Simulation summary

crystal  case  theory  remark  lowest segregation energy, referenced to a substitutional site in bulk Cu (negative values favour segregation) [eV]
Li at the Σ5 (310)[001] symmetric tilt grain boundary in fcc Cu  one solute atom per 0.81 nm²  RPBE  the same calculation in r2SCAN missed its lab check  -0.40